DFT results

Ba2SrCa7Cd2 (space group I4mm) by HSEsol+SOC → calculated band gap 0.00 eV
MgCu5 (space group No. 189) by r²SCAN → atomic volume 12.5 Å3/atom
Rb3NbSe3Te (space group No. 160) by GGA-PBEsol → static relative permittivity 8.9
InGa3As4 (space group No. 38) by MS-B86bl (remark: doubtful: it includes the strain energy of another functional's geometry) → ΔH_f -0.29 eV atom⁻¹